| Formula | System | Theory | Remark | Closest bonding distance of adsorbate Si to surface Hf [angstrom] | Closest bonding distance of adsorbate H to surface Hf [angstrom] | Closest bonding distance of adsorbate Si to surface O [angstrom] | Largest change in Si–H bond distance upon adsorption [angstrom] | Largest change in Si–N bond distance upon adsorption [angstrom] |
|---|---|---|---|---|---|---|---|---|
| trisilylamine adsorbed on bare monoclinic HfO2(001) | associative (non-dissociative) adsorption at 0.95 nm⁻² | r²SCAN+rVV10 | the surface is metastable, as it has a lower form; at best metastable, as a reacted form is lower in r2SCAN+rVV10; a bond of the surface opens | 2.94 | 2.03 | 1.66 | 0.146 | -0.036 |